DFT results

When rhombohedral ordered Sn0.2Si0.8C (R3m, #160) (ε_biax = +1.5% in the (10-10) plane, all other strains zero) is calculated with PBE+D3(BJ), the hole mass (harmonic mean over directions) is 0.570 m_e.